Computed values

We ran r2SCAN meta-GGA on Mn4As3 (20-1) (C2/m, monoclinic) (terminated by Mn over MnAs) and found that its vacuum work function is 3.8 eV.
We ran r2SCAN meta-GGA on AgCaAs (11-20) (P-62m, hexagonal) (terminated by half a plane of Ca over Ag) and found that its vacuum work function is 3.1 eV.